Q: What does HSE06 on r2SCAN+rVV10 geometries give for planar-constrained hexagonal h-Al0.75Sc0.25N doped with Zr on 6.25% of cation sites and charge-balanced by 2.08% cation vacancies (epitaxial constraint: wurtzite-phase (0001), biaxial strain +3%, single quasirandom configuration, Al32Sc12Zr3N48) (remark: not checked against measurements)?
A: The energy above the wurtzite film is 60.3 meV per formula unit.

Task: estimate the DFT (LDA) result for AlN in the flat-layer P6_3/mmc-type hexagonal structure (planarity imposed), with Zn on 16.7% and Ti on 16.7% of cation sites (epitaxial constraint: wurtzite-phase (0001), biaxial strain +3%, single quasirandom configuration, Al32Zn8Ti8N48) (remark: not checked against measurements).
Answer: energy above the wurtzite film 109.9 meV per formula unit

Task: estimate the DFT (r2SCAN) result for AlN in the flat-layer P6_3/mmc-type hexagonal structure (planarity imposed), with Mg on 16.7% and Hf on 16.7% of cation sites (epitaxial constraint: wurtzite-phase (0001), biaxial strain +1%, single quasirandom configuration, Al32Mg8Hf8N48) (remark: not checked against measurements).
Answer: energy above the wurtzite film 200.6 meV per formula unit

Task: estimate the DFT (r2SCAN) result for layered hexagonal (held flat) Al0.75Sc0.25N with O on 6.25% of anion sites and compensating vacancies on 2.08% of cation sites (epitaxial constraint: wurtzite-phase (0001), biaxial strain -2%, single quasirandom configuration, Al35Sc12N45O3) (remark: not checked against measurements).
Answer: energy above the wurtzite film 433.3 meV per formula unit

Task: estimate the HSE06 on r2SCAN+rVV10 geometries result for layered hexagonal (held flat) AlN with Zn on 16.7% of the cation sites and Hf on 16.7% of the cation sites (clamped to the wurtzite phase's (0001) plane at +2% biaxial strain, one quasi-random Al32Zn8Hf8N48 cell) (remark: not checked against measurements).
Answer: energy above the wurtzite film 205.4 meV per formula unit

Task: estimate the r2SCAN+rVV10 result for layered hexagonal (held flat) GaN with Zn on 16.7% of the cation sites and Hf on 16.7% of the cation sites (clamped to the wurtzite phase's (0001) plane at +2% biaxial strain, one quasi-random Ga32Zn8Hf8N48 cell) (remark: not checked against measurements).
Answer: energy above the wurtzite film 284.4 meV per formula unit

Q: What does HSE06 on r2SCAN+rVV10 geometries give for planar-constrained hexagonal h-Al0.75Sc0.25N doped with Si on 6.25% of cation sites and charge-balanced by 2.08% cation vacancies (epitaxial constraint: wurtzite-phase (0001), biaxial strain -2%, single quasirandom configuration, Al32Sc12Si3N48) (remark: not checked against measurements)?
A: The energy above the wurtzite film is 416.5 meV per formula unit.

Task: estimate the DFT (LDA) result for GaN in the flat-layer P6_3/mmc-type hexagonal structure (planarity imposed), with Ca on 16.7% and Zr on 16.7% of cation sites (epitaxial constraint: wurtzite-phase (0001), biaxial strain 0%, single quasirandom configuration, Ga32Ca8Zr8N48) (remark: not checked against measurements).
Answer: energy above the wurtzite film 309.4 meV per formula unit

Task: estimate the r2SCAN+rVV10 result for layered hexagonal (held flat) AlN with Ca on 16.7% of the cation sites and Hf on 16.7% of the cation sites (clamped to the wurtzite phase's (0001) plane at +1% biaxial strain, one quasi-random Al32Ca8Hf8N48 cell) (remark: not checked against measurements).
Answer: energy above the wurtzite film 252.7 meV per formula unit

Task: estimate the HSE06 on r2SCAN+rVV10 geometries result for planar-constrained hexagonal h-AlN doped with Si on 6.25% of cation sites and charge-balanced by 2.08% cation vacancies (epitaxial constraint: wurtzite-phase (0001), biaxial strain 0%, single quasirandom configuration, Al44Si3N48) (remark: not checked against measurements).
Answer: energy above the wurtzite film 404.3 meV per formula unit

Task: estimate the DFT-PBEsol result for layered hexagonal ZnO alloyed with Ca (8.33% of the cation sublattice), flat layers imposed (epitaxial constraint: wurtzite-phase (0001), biaxial strain +1%, single quasirandom configuration, Zn44Ca4O48) (remark: not checked against measurements).
Answer: energy above the wurtzite film 173.9 meV per formula unit

Task: estimate the DFT-PBEsol result for layered hexagonal ZnO alloyed with Cd (8.33% of the cation sublattice), flat layers imposed (epitaxial constraint: wurtzite-phase (0001), biaxial strain -1%, single quasirandom configuration, Zn44Cd4O48) (remark: not checked against measurements).
Answer: energy above the wurtzite film 287.2 meV per formula unit

Task: estimate the r2SCAN+rVV10 result for AlN in the flat-layer P6_3/mmc-type hexagonal structure (planarity imposed), with Ca on 8.33% and Ti on 8.33% of cation sites (epitaxial constraint: wurtzite-phase (0001), biaxial strain +2%, single quasirandom configuration, Al40Ca4Ti4N48) (remark: not checked against measurements).
Answer: energy above the wurtzite film 232.6 meV per formula unit